Computed values

* Si, Se_Si-Sb_Si, charge 0, spin 1/2, about C3v symmetry, nucleus: Si with 4 Si at 2.36 Å, 4.46 Å from the atom with the most spin, mean of 3 alike: PBEsol on HSE06 geometries (remark: probably depends on the cell's size; the isotropic part lacks core polarization) ²⁹Si isotropic hyperfine coupling constant -17.9 MHz, axial component b of the ²⁹Si hyperfine tensor (A∥ = a + 2b) 0.07 MHz
* 4H-SiC (P63mc), F on C's site next to P on C's site, 4H polytype, charge +1, spin 1/2, on the quasi-cubic site of C and the quasi-cubic site of C, about C1 symmetry, nucleus: Si with 2 C at 1.86 to 1.89 Å, 1 P at 2.24 Å and 1 Si at 2.48 Å, 3.19 Å from the atom with the most spin: DD-PBE0 on HSE06 geometries (remark: rough, as it's sensitive to the k-mesh; the isotropic part lacks core polarization) ²⁹Si isotropic hyperfine coupling constant -4.74 MHz, axial component b of the ²⁹Si hyperfine tensor (A∥ = a + 2b) -6.36 MHz